Calculated properties

Calculations on gaseous Co(CO)2(NO)(NCMe) (name: (acetonitrile)dicarbonyl(nitrosyl)cobalt) with G0W0@ωB97X-D3(BJ)//ωB97X-D3(BJ) (remark: not checked against measurements; spin-contaminated) yield a binding energy of occupied level 7 (counted from the highest, with levels of like energy grouped) of 13.6 eV, a binding energy of occupied level 8 (counted from the highest, with levels of like energy grouped) of 13.9 eV, a binding energy of occupied level 9 (counted from the highest, with levels of like energy grouped) of 14.3 eV, a binding energy of occupied level 10 (counted from the highest, with levels of like energy grouped) of 14.4 eV, a binding energy of occupied level 11 (counted from the highest, with levels of like energy grouped) of 14.8 eV and a binding energy of occupied level 12 (counted from the highest, with levels of like energy grouped) of 14.9 eV. Calculations on gaseous Ir(Me-amd)(C2H4) (name: (N,N'-dimethylacetamidinato)(ethylene)iridium) with G0W0@ωB97X-D3(BJ)//ωB97X-D3(BJ) (remark: not checked against measurements) yield a binding energy of occupied level 7 (counted from the highest, with levels of like energy grouped) of 11.3 eV, a binding energy of occupied level 8 (counted from the highest, with levels of like energy grouped) of 11.9 eV, a binding energy of occupied level 9 (counted from the highest, with levels of like energy grouped) of 12.1 eV, a binding energy of occupied level 10 (counted from the highest, with levels of like energy grouped) of 12.1 eV, a binding energy of occupied level 11 (counted from the highest, with levels of like energy grouped) of 13.7 eV and a binding energy of occupied level 12 (counted from the highest, with levels of like energy grouped) of 14.3 eV. Calculations on gaseous AlI2 (name: aluminium diiodide) with G0W0@ωB97X-D3(BJ)//ωB97X-D3(BJ) (remark: not checked against measurements) yield a binding energy of occupied level 7 (counted from the highest, with levels of like energy grouped) of 11.6 eV, a binding energy of occupied level 8 (counted from the highest, with levels of like energy grouped) of 13.3 eV, a binding energy of occupied level 9 (counted from the highest, with levels of like energy grouped) of 13.8 eV, a binding energy of occupied level 10 (counted from the highest, with levels of like energy grouped) of 21.2 eV and a binding energy of occupied level 11 (counted from the highest, with levels of like energy grouped) of 21.5 eV. Calculations on gaseous NbCl4(NHMe) (name: tetrachloro(methylamido)niobium) with G0W0@ωB97X-D3(BJ)//ωB97X-D3(BJ) (remark: not checked against measurements) yield a binding energy of occupied level 7 (counted from the highest, with levels of like energy grouped) of 12.4 eV, a binding energy of occupied level 8 (counted from the highest, with levels of like energy grouped) of 12.9 eV, a binding energy of occupied level 9 (counted from the highest, with levels of like energy grouped) of 13.4 eV, a binding energy of occupied level 10 (counted from the highest, with levels of like energy grouped) of 13.5 eV, a binding energy of occupied level 11 (counted from the highest, with levels of like energy grouped) of 13.7 eV and a binding energy of occupied level 12 (counted from the highest, with levels of like energy grouped) of 13.8 eV. With G0W0@ωB97X-D3(BJ)//ωB97X-D3(BJ), we obtain for gaseous SiF3(NiPr2) (name: (diisopropylamino)trifluorosilane) a binding energy of occupied level 7 (counted from the highest, with levels of like energy grouped) of 14.7 eV, a binding energy of occupied level 8 (counted from the highest, with levels of like energy grouped) of 15.0 eV, a binding energy of occupied level 9 (counted from the highest, with levels of like energy grouped) of 15.2 eV, a binding energy of occupied level 10 (counted from the highest, with levels of like energy grouped) of 15.3 eV, a binding energy of occupied level 11 (counted from the highest, with levels of like energy grouped) of 15.4 eV and a binding energy of occupied level 12 (counted from the highest, with levels of like energy grouped) of 15.5 eV. Calculations on gaseous imidazole with G0W0@ωB97X-D3(BJ)//ωB97X-D3(BJ) yield a binding energy of occupied level 7 (counted from the highest, with levels of like energy grouped) of 18.9 eV and a binding energy of occupied level 8 (counted from the highest, with levels of like energy grouped) of 19.6 eV. With G0W0@ωB97X-D3(BJ)//ωB97X-D3(BJ), we obtain for gaseous Si(iPr)F3 (name: trifluoro(isopropyl)silane) a binding energy of occupied level 7 (counted from the highest, with levels of like energy grouped) of 15.9 eV, a binding energy of occupied level 8 (counted from the highest, with levels of like energy grouped) of 16.4 eV, a binding energy of occupied level 9 (counted from the highest, with levels of like energy grouped) of 16.5 eV, a binding energy of occupied level 10 (counted from the highest, with levels of like energy grouped) of 16.6 eV, a binding energy of occupied level 11 (counted from the highest, with levels of like energy grouped) of 17.4 eV and a binding energy of occupied level 12 (counted from the highest, with levels of like energy grouped) of 18.1 eV. Calculations on gaseous HCOF (name: formyl fluoride) with G0W0@ωB97X-D3(BJ)//ωB97X-D3(BJ) (remark: not checked against measurements) yield a binding energy of occupied level 7 (counted from the highest, with levels of like energy grouped) of 22.6 eV, a binding energy of occupied level 8 (counted from the highest, with levels of like energy grouped) of 34.1 eV and a binding energy of occupied level 9 (counted from the highest, with levels of like energy grouped) of 39.4 eV. Calculations on gaseous WCl2Br (name: bromodichlorotungsten) with G0W0@ωB97X-D3(BJ)//ωB97X-D3(BJ) (remark: not checked against measurements) yield a binding energy of occupied level 7 (counted from the highest, with levels of like energy grouped) of 13.2 eV, a binding energy of occupied level 8 (counted from the highest, with levels of like energy grouped) of 13.2 eV, a binding energy of occupied level 9 (counted from the highest, with levels of like energy grouped) of 13.5 eV, a binding energy of occupied level 10 (counted from the highest, with levels of like energy grouped) of 13.8 eV, a binding energy of occupied level 11 (counted from the highest, with levels of like energy grouped) of 14.3 eV and a binding energy of occupied level 12 (counted from the highest, with levels of like energy grouped) of 24.2 eV. With G0W0@ωB97X-D3(BJ)//ωB97X-D3(BJ), we obtain for gaseous HfCp(OMe) (name: (cyclopentadienyl)(methoxo)hafnium) (remark: not checked against measurements; spin-contaminated) a binding energy of occupied level 7 (counted from the highest, with levels of like energy grouped) of 15.3 eV, a binding energy of occupied level 8 (counted from the highest, with levels of like energy grouped) of 17.6 eV, a binding energy of occupied level 9 (counted from the highest, with levels of like energy grouped) of 18.1 eV, a binding energy of occupied level 10 (counted from the highest, with levels of like energy grouped) of 21.7 eV, a binding energy of occupied level 11 (counted from the highest, with levels of like energy grouped) of 22.6 eV and a binding energy of occupied level 12 (counted from the highest, with levels of like energy grouped) of 27.0 eV. Calculations on gaseous SnF3 (name: tin trifluoride) with G0W0@ωB97X-D3(BJ)//ωB97X-D3(BJ) (remark: not checked against measurements) yield a binding energy of occupied level 7 (counted from the highest, with levels of like energy grouped) of 18.8 eV, a binding energy of occupied level 8 (counted from the highest, with levels of like energy grouped) of 36.0 eV and a binding energy of occupied level 9 (counted from the highest, with levels of like energy grouped) of 36.6 eV. Calculations on gaseous SiH3(OMe) (name: methoxysilane) with G0W0@ωB97X-D3(BJ)//ωB97X-D3(BJ) yield a binding energy of occupied level 7 (counted from the highest, with levels of like energy grouped) of 18.5 eV. Calculations on gaseous SiMe2(OH) (name: hydroxodimethylsilicon) with G0W0@ωB97X-D3(BJ)//ωB97X-D3(BJ) (remark: not checked against measurements) yield a binding energy of occupied level 7 (counted from the highest, with levels of like energy grouped) of 14.0 eV, a binding energy of occupied level 8 (counted from the highest, with levels of like energy grouped) of 14.1 eV, a binding energy of occupied level 9 (counted from the highest, with levels of like energy grouped) of 14.6 eV, a binding energy of occupied level 10 (counted from the highest, with levels of like energy grouped) of 14.7 eV, a binding energy of occupied level 11 (counted from the highest, with levels of like energy grouped) of 15.2 eV and a binding energy of occupied level 12 (counted from the highest, with levels of like energy grouped) of 18.2 eV. With G0W0@ωB97X-D3(BJ)//ωB97X-D3(BJ), we obtain for gaseous OsS3 (name: osmium trisulfide) (remark: not checked against measurements) a binding energy of occupied level 7 (counted from the highest, with levels of like energy grouped) of 13.8 eV, a binding energy of occupied level 8 (counted from the highest, with levels of like energy grouped) of 21.6 eV and a binding energy of occupied level 9 (counted from the highest, with levels of like energy grouped) of 22.4 eV. Calculations on gaseous Ru(cod) (name: (1,5-cyclooctadiene)ruthenium) with G0W0@ωB97X-D3(BJ)//ωB97X-D3(BJ) (remark: not checked against measurements) yield a binding energy of occupied level 7 (counted from the highest, with levels of like energy grouped) of 11.1 eV, a binding energy of occupied level 8 (counted from the highest, with levels of like energy grouped) of 11.9 eV, a binding energy of occupied level 9 (counted from the highest, with levels of like energy grouped) of 12.0 eV, a binding energy of occupied level 10 (counted from the highest, with levels of like energy grouped) of 12.3 eV, a binding energy of occupied level 11 (counted from the highest, with levels of like energy grouped) of 13.3 eV and a binding energy of occupied level 12 (counted from the highest, with levels of like energy grouped) of 14.2 eV. With G0W0@ωB97X-D3(BJ)//ωB97X-D3(BJ), we obtain for gaseous BCl2(hmds) (name: (bis(trimethylsilyl)amino)dichloroborane) a binding energy of occupied level 7 (counted from the highest, with levels of like energy grouped) of 12.0 eV, a binding energy of occupied level 8 (counted from the highest, with levels of like energy grouped) of 13.0 eV, a binding energy of occupied level 9 (counted from the highest, with levels of like energy grouped) of 13.6 eV, a binding energy of occupied level 10 (counted from the highest, with levels of like energy grouped) of 13.9 eV, a binding energy of occupied level 11 (counted from the highest, with levels of like energy grouped) of 14.4 eV and a binding energy of occupied level 12 (counted from the highest, with levels of like energy grouped) of 14.7 eV.